rev-vdW-DF2 gives SiH3SiH2SiH2 on the Si-terminated PtSi(011) surface (axes b < a < c) with a precoverage of 15.8 Si per nm² (1.58 nm² cell) (remark: the surface itself rearranges; the layer rearranges into a lower form than its reference; the search may have missed a lower arrangement of the layer) a shortest Si-Si bond length at the adsorbate/surface interface of 2.35 Å, a r_max(Si–H), adsorbate-internal bonds of 1.50 Å and a length of the longest Si-Si bond within the adsorbed species of 2.36 Å.